Computed values

CaLa2Ir (space group R-3m) | r2SCAN | field gradient Vzz (La): 0.16 ×10²¹ V/m² | field gradient's asymmetry (La): 0.00
Cr$_{2}$Fe$_{5}$SiB$_{2}$ (space group P4/mbm) | r2SCAN with spin–orbit coupling | magnetic anisotropy constant: 0.035 MJ/m³ | magnetic anisotropy energy: 0.0037 meV per magnetic atom
Sr₂TbPaP₄ (space group P2/m) | r2SCAN+rVV10 (remark: 4f levels left out) | formation energy with spin-orbit coupling: -1.552 eV/atom
GdYCBr$_{2}$ (space group P3m1) | r2SCAN with spin–orbit coupling | orbital moments (spins along c, Gd): 0.010 μB | orbital moments (spins along a, Gd): 0.011 μB
rhombohedral TlBiS$_{2}$ (10-14) on a cubic TiCoSb (110) substrate | r2SCAN+rVV10 with HSE06 band edges (remark: this method missed its lab check) | valence offset (film less substrate): 0.04 eV | conduction offset (film less substrate): -1.13 eV
Ti$_{2}$Mn$_{3}$Co (space group R-3m) | r2SCAN | Poisson ratio: 0.02 | universal anisotropy index: 0.13
cubic BP (100) on an orthorhombic BiF$_{3}$ (010) substrate | r2SCAN+rVV10 with HSE06 band edges (remark: this method missed its lab check) | conduction offset (film less substrate): 1.21 eV
Cr(110) on LiTaO3(11−20) (lithium niobate structure) | r2SCAN+rVV10 (remark: this method failed a lab check: a work of adhesion's change between two substrates) | work of separation: 1.80 J/m² | work of adhesion (at most twice the metal's surface energy): 1.80 J/m² | contact angle: 115 degrees
Fe3Pd2Pt (space group Cmmm) | r2SCAN | field gradient Vzz (Pt): 4.24 ×10²¹ V/m² | field gradient's asymmetry (Pt): 0.24
Ta$_{2}$NbRuPt$_{2}$ (space group Pmma) | r2SCAN | field gradient Vzz (Pt): 11.3 ×10²¹ V/m² | field gradient's asymmetry (Pt): 0.54
CrZrTi$_{2}$S$_{6}$ (space group R3) | r2SCAN with spin–orbit coupling | magnetic anisotropy constant: -0.043 MJ/m³ | magnetic anisotropy energy: -0.025 meV per magnetic atom
ScCo$_{2}$P$_{2}$ (space group I4/mmm) | r2SCAN with spin–orbit coupling | magnetic anisotropy constant: 0.11 MJ/m³ | magnetic anisotropy energy: 0.022 meV per magnetic atom
In$_{3}$SbS$_{2}$ (space group Pmn2$_{1}$) | r2SCAN+rVV10 | rms displacement along one axis at 298 K (In): 0.137 Å | rms displacement along one axis at 298 K (Sb): 0.099 Å | rms displacement along one axis at 298 K (S): 0.133 Å
Pa$_{2}$ZrSe$_{6}$ (space group C2/m) | r2SCAN+rVV10 | field gradient Vzz (Zr): -3.27 ×10²¹ V/m² | field gradient's asymmetry (Zr): 0.43 | quadrupole coupling size (Zr): 13.9 MHz | highest NQR line (Zr): 4.03 MHz
Y$_{2}$MgCo$_{9}$ (space group R3m) | r2SCAN | states at the Fermi level: 0.66 per eV per atom
PdIrTeO6 (space group P-31c) | r2SCAN | sizes of spin moments (with spin-orbit coupling, Ir): 0.13 μB | net spin moment (with spin-orbit coupling): 1.39 μB per formula unit